Computed values

Task: estimate the derived from displacements and Berry phases for the dielectric response (r2SCAN) result for SrGd₂O₄ (#62).
Answer: mean infrared-active phonon frequency 115 1/cm